{"formula": "high-temperature barium germanate (011)", "case": "BaO termination above O, from the bulk band edges", "xc": "DFT-r2SCAN", "CBM depth below vacuum [eV]": 1.14}
{"formula": "Ag1 Br1 Cl2 Cu1", "sg": "P1̄", "xc": "r2SCAN+rVV10", "closest Cu–Cl contact distance [Å]": 2.27, "closest Cu–Br contact distance [Å]": 2.44, "closest Ag–Cl contact distance [Å]": 2.69}
{"formula": "bixbyite indium(III) oxide", "sg": "Ia3̄", "case": "carbon–hafnium complex (C_O–Hf_In)", "xc": "DFT-r2SCAN", "remark": "the host may rearrange around C_O–Hf_In(+5); C_O–Hf_In(+5) may not be converged; the host may rearrange around C_O(+4)", "E_bind (energy cost of separating the pair) for C_O⁴⁺ + Hf_In⁺ ⇌ (C_O-Hf_In)⁵⁺ [eV]": -1.65}
{"formula": "Bi4 La2 O9 (201)", "sg": "C2", "case": "O termination above Bi and O, from the bulk band edges", "xc": "DFT-HSE06", "CBM depth below vacuum [eV]": 2.98}
{"formula": "LiAlSi2O6", "sg": "C2/c", "case": "Mg on Al's site, in the growth that favours it most", "xc": "r2SCAN with HSE06 band edges", "remark": "further charges may be stable", "defect formation energy at the valence band maximum (q = +1) [eV]": 2.15, "defect formation energy at the valence band maximum (q = 0) [eV]": 1.29, "defect formation energy at the valence band maximum (q = -1) [eV]": 3.19}
{"formula": "Y₀.₃₇₅Gd₀.₆₂₅AlO₃", "sg": "Pnma", "case": "random substitutional alloy", "xc": "DFT-r2SCAN", "heat of formation [eV atom⁻¹]": -3.60}
{"formula": "Sn1 V3 (100)", "sg": "Pm3̄n", "case": "half a plane of V termination above V₂Sn", "xc": "DFT-r2SCAN", "vacuum work function [eV]": 4.02}
{"formula": "Ba3 Fe2 O6 (101)", "sg": "I4/mmm", "case": "FeO termination above O", "xc": "r2SCAN+U", "local magnetic moment of the topmost Fe atoms [Bohr magnetons]": 3.64}
{"formula": "Lu3B5O12", "sg": "Pmna", "case": "B vacancy, site 8i at 0.2 0.47 0.85, in the growth that favours it most", "xc": "r2SCAN with HSE06 band edges", "remark": "further charges may be stable", "defect formation energy at the valence band maximum (q = +3) [eV]": 3.39, "defect formation energy at the valence band maximum (q = +2) [eV]": 3.29, "defect formation energy at the valence band maximum (q = +1) [eV]": 3.82, "defect formation energy at the valence band maximum (q = 0) [eV]": 5.32, "defect formation energy at the valence band maximum (q = -1) [eV]": 6.68, "defect formation energy at the valence band maximum (q = -2) [eV]": 8.75}
{"formula": "hollandite KCr₄O₈", "xc": "r2SCAN+U", "average volume per atom [Å^3/atom]": 10.8}
{"formula": "clinoenstatite-type magnesium metagermanate", "case": "oxygen monovacancy, site 8f at 0.12 0.26 0.12", "xc": "r2SCAN with HSE06 band edges", "remark": "further charges may be stable", "ε(2+/0) − Ev [eV]": 1.71, "Ec − ε(2+/0) [eV]": 2.89}
{"formula": "ZnO", "case": "Cu migration by the interstitial mechanism, wurtzite, charge +1", "xc": "RPA+ on r2SCAN's orbitals", "remark": "this method missed its lab check", "ΔEm for migration in the (0 0 1) plane [eV]": 0.38}
{"formula": "F3 In1 Mn1 (010)", "sg": "P1̄", "case": "2 F termination above Mn, from the bulk band edges", "xc": "r2SCAN+U+rVV10", "CBM depth below vacuum [eV]": 2.83}
{"formula": "Cu2 Hg1 In2 S5", "sg": "Cm", "case": "indium monovacancy, site 2a at 0.79 0 0.81", "xc": "r2SCAN with HSE06 band edges", "remark": "further charges may be stable", "ε(2−/3−) − Ev [eV]": 0.50, "Ec − ε(2−/3−) [eV]": 0.24}
{"formula": "InGaZnO₄ (IGZO)", "case": "neutral oxygen monovacancy (on the site with bonds of Ga 1.87, Zn 1.98, Zn 1.98, Ga 2.15 Å), ordered crystalline, net charge 0", "xc": "RPA+ on HSE06's orbitals", "remark": "this method missed its lab check", "E_f (μ = 1/2 E(O₂), free molecule) [eV]": 4.56}
{"formula": "Bi2 Ca2 O5", "sg": "P2₁/c", "case": "oxygen monovacancy, site 4e at 0.31 0.68 0.94", "xc": "r2SCAN with HSE06 band edges", "remark": "further charges may be stable; By its imaginary polar vibration the perfect crystal would distort at 0 K, and these numbers are for the undistorted form", "ε(2+/0) − Ev [eV]": 1.89, "Ec − ε(2+/0) [eV]": 1.00}
{"formula": "CdS", "sg": "P63mc", "case": "interstitial S, in the growth that favours it most", "xc": "r2SCAN+rVV10 with HSE06 band edges", "defect formation energy at the valence band maximum (q = +2) [eV]": 0.73, "defect formation energy at the valence band maximum (q = +1) [eV]": 0.97, "defect formation energy at the valence band maximum (q = 0) [eV]": 1.51, "defect formation energy at the valence band maximum (q = -2) [eV]": 5.99}
{"formula": "Bi2 O1 Se2", "sg": "P4/nmm", "case": "bismuth hopping between interstitial positions, ion charge: 3, path: the easiest", "xc": "r2SCAN+rVV10 on a learned potential's paths", "E_mig [eV]": 1.05}
{"formula": "Bi3ScO6", "sg": "R-3", "case": "Mg on Sc's site, site 3a at 0 0 0, in the growth that favours it most", "xc": "r2SCAN with HSE06 band edges", "defect formation energy at the valence band maximum (q = -1) [eV]": 1.16}
{"formula": "monoclinic zirconium dioxide", "case": "interstitial molybdenum atom", "xc": "r2SCAN with HSE06 band edges", "remark": "further charges may be stable", "unpaired electron count at charge +6": 0.00, "unpaired electron count at charge +5": 1, "unpaired electron count at charge +3": 1, "unpaired electron count at charge +1": 1, "unpaired electron count at charge 0": 0.00}
{"formula": "Ag2 Be1 Se4 Sn1", "sg": "I4̄", "case": "chromium substituting for tin, in the growth that favours it most", "xc": "r2SCAN+rVV10 with HSE06 band edges", "defect formation energy at the valence band maximum (q = +2) [eV]": 1.84, "defect formation energy at the valence band maximum (q = +1) [eV]": 1.42, "defect formation energy at the valence band maximum (q = 0) [eV]": 1.28, "defect formation energy at the valence band maximum (q = -1) [eV]": 2.33, "defect formation energy at the valence band maximum (q = -2) [eV]": 4.17}
{"formula": "O1 P1 Y1 Zn1", "sg": "R3̄m", "case": "fluorine substituting for oxygen, in the growth that favours it most", "xc": "r2SCAN with HSE06 band edges", "defect formation energy at the valence band maximum (q = +1) [eV]": -0.34}
{"formula": "CaFe3O(PO4)3", "sg": "P21/m", "case": "neutral P vacancy, site 2e at 0.68 0.25 0.11, P-rich", "xc": "r2SCAN+U", "formation energy before relaxation [eV]": 15.95, "change in net magnetisation [Bohr magnetons]": -1}
{"formula": "H1 O6 Sr1 Te1 V1 (101̄)", "sg": "P2₁/c", "case": "O termination above O (out of VO), Sr (out of SrO), O (out of SrO), Te, V (out of VO), HO and O", "xc": "DFT-r2SCAN", "surface energy [J m⁻²]": 0.50}